With DFT (PBEsol), we obtain for HgZnSi2P4 (I-4) a hole effective mass (harmonic mean over directions) of 0.274 m₀, a G_Hill of 48.54 GPa, a polycrystalline Young's modulus (Hill) of 123.2 GPa, an elastic stiffness constant C11 of 133.9 GPa and an elastic stiffness constant C12 of 64.35 GPa.